formula  symmetry  method  result
ZrNbMn₂  #123  r2SCAN meta-GGA  n(Zr 4d) per atom summed over filled states 3.2; mean energy of the filled zirconium 4d states measured from the Fermi level -1.68 eV; n(Nb 4d) per atom summed over filled states 4.5; mean energy of the filled niobium 4d states measured from the Fermi level -2.24 eV; n(Mn 3d) per atom summed over filled states 5.7; mean energy of the filled manganese 3d states measured from the Fermi level -2.47 eV
C₈H₁₁NO₂S  #2  HSE06 hybrid DFT  computed energy band gap 5.04 eV
C₁₁H₁₅N₃O₅  #2  r2SCAN+rVV10  electron DOS mass m_de 4.9 m0; N_c at 300 K 2.7e+20 cm⁻³; splitting between the lowest and second-lowest conduction bands 0.19 eV; hole DOS effective mass 22 m0; N_V (300 K) 2.6e+21 cm⁻³; E(VB) − E(VB−1) 0.00 eV
Tl₄BrCl₃  #47  r2SCAN+rVV10 shifted to the HSE06 gap  static index of refraction (electronic only) 2.32; optical permittivity ε_opt 5.38; index of refraction at 589 nm 2.46; static electronic birefringence 0.001; refractive-index anisotropy at 589 nm 0.005; threshold energy for direct absorption of 1 per micrometer 2.65 eV
Sr2Pd6SnB  R-3m  r2SCAN meta-GGA  EFG V_zz (Sr) 2.05 ×10²¹ V/m²; η_Q(Sr) 0.00; magnitude of e²qQ/h at the Sr site 15.1 MHz; highest zero-field quadrupole resonance frequency of the Sr nuclei 2.52 MHz; EFG V_zz (Pd) -5.58 ×10²¹ V/m²; η_Q(Pd) 0.51
SrCaV(PO₄)₂  #2  r2SCAN+U  elastic constant C44 51.5 GPa; elastic constant C55 42.6 GPa; elastic constant C66 34.4 GPa; elastic constant C14 17.1 GPa; elastic constant C15 13.0 GPa; elastic constant C16 6.7 GPa
Fe₂Rh₅Ir  #139  r2SCAN meta-GGA  mean atomic volume 13.5 A^3/atom
SrY₂S₃  #164  r2SCAN meta-GGA  computed energy band gap 0.00 eV
TaMo₂Si₆  #21  r2SCAN meta-GGA  Ta 5d PDOS at E_F (states/eV/Ta atom) 0.50; Mo 4d PDOS at E_F (states/eV/Mo atom) 0.63; Si 3p PDOS at E_F (states/eV/Si atom) 0.048
Mg11Rh2  I-43m  r2SCAN meta-GGA  Bader volume averaged over Mg sites 9.8 Å³; Bader volume averaged over Rh sites 69.8 Å³
La₂MgAg₄Sn₃  #115  r2SCAN meta-GGA  plasma energy 3.61 eV; root-mean-square Fermi velocity 5.79 ×10⁵ m/s; figure of merit ρ_0λ 22.6 ×10⁻¹⁶ Ω m²; minimum plasma energy ħω_p 3.09 eV; largest principal value of ω_p 3.85 eV; ρλ product along the best axis 19.6 ×10⁻¹⁶ Ω m²
TiTaRh₆  #123  r2SCAN meta-GGA  Rh–Rh nearest-neighbor distance 2.71 Å; shortest Ti–Rh distance 2.71 Å; shortest Ta–Rh distance 2.72 Å